Computed values

Crystal & Functional & Remark & Highest zone-center phonon [cm-1] \\
\hline
cubic trilithium bismuthide & r²SCAN & without LO-TO splitting & 315 \\